First-principles data

According to r²SCAN, Ti diffusion within the Σ5 symmetric tilt grain boundary with (210) boundary plane and [001] tilt axis in fcc Al (remark: this method missed its lab check) has an energy of the segregated solute minus that at its most stable site in bulk Al of -0.19 eV.